Formula & Space group & Case & observed & Functional & Remark & Work function [eV] \\
\hline
IrCo2Pt & I-4m2 & (100) surface, 7.3 Å film & - & DFT-PBEsol & - & 5.18 \\
PtSeTe & P-3m1 & (10-10) surface plane, d_slab = 6.8 Å & - & DFT (r2SCAN) & - & 5.06 \\
NiAs-type PbPt & - & (10-10) surface plane, d_slab = 3.7 Å & - & DFT-PBE & - & 4.10 \\
AuNiMn2Sb2 & R3m & (11-20) surface plane, d_slab = 4.3 Å & - & DFT-PBEsol & - & 4.45 \\
NiSi & - & (100) film, about 8 Å thick, with Ge for the outermost Si & - & DFT-PBE & - & 4.66 \\
calcium & - & (110) slab, ≈14 Å thick, Ca → Sr substitution at the outermost Ca sites & - & PBE+D3 & - & 2.40 \\
PtNiSi2 & Pmn21 & (100) surface, 3.5 Å film & - & DFT-PBEsol & - & 4.72 \\
CoIr2 & Immm & (100) surface plane, d_slab = 5.3 Å & - & DFT-PBE & - & 4.89 \\
1T-rhodium ditelluride & P-3m1 & (10-10) surface plane, d_slab = 10.2 Å & - & DFT-PBEsol & - & 4.75 \\
PdTiSi2 & P21/m & (010) surface plane, d_slab = 7.0 Å & - & DFT (r2SCAN) & - & 4.56 \\
CuPtO2 & Pmna & (110) surface plane, d_slab = 4.9 Å & - & DFT (r2SCAN) & - & 5.11 \\
Ga2SeS & - & neutral gallium-site vacancy (V_Ga) (next to 1 Ga and 3 Se) in a sheet, 36-atom simulation cell & - & DFT (LDA) & doubtful & 5.82 \\
PTaC2 & R3m & (11-20) surface, 12.1 Å film & - & DFT-PBEsol & - & 3.73 \\
NiFe2 & I4/mmm & (110) surface plane, d_slab = 3.5 Å & - & DFT-PBE & - & 4.45 \\
C49 zirconium disilicide & - & (001) surface plane, d_slab = 5.5 Å & ZrSi2 (Cmcm): work function 3.9 eV (approximate mid-value of reported values) & DFT (LDA) & - & 4.53 \\
PdPtSi2 & Pmn21 & (100) surface, 7.2 Å film & - & DFT (r2SCAN) & - & 4.87 \\
α-MoSi2 & I4/mmm & (001) surface, 11.8 Å film & MoSi2 (I4/mmm): work function 4.5 eV (approximate mid-value of reported values) & DFT (LDA) & - & 4.64 \\
TiHf2NbC4 & C2/m & (010) surface, 7.9 Å film & - & DFT (r2SCAN) & - & 3.66 \\
PdTa2S6 & C2/m & nanosheet, 2-layer & - & PBE+D3(BJ) & - & 5.52 \\
OsO2 & P42/mnm & (100) surface, 6.7 Å film & - & r²SCAN+rVV10 & - & 5.47 \\
NiPtTe2 & R3m & (11-20) surface plane, d_slab = 5.8 Å & - & DFT (LDA) & - & 4.96 \\
SnGaCa2 & Amm2 & (010) surface plane, d_slab = 4.5 Å & - & DFT-PBEsol & - & 2.14 \\
NiPdSi2 & Pmn21 & (100) surface plane, d_slab = 10.2 Å & - & DFT-PBEsol & - & 4.78 \\
PtIr & C2/m & (100) surface plane, d_slab = 9.0 Å & - & DFT-PBE & - & 5.55 \\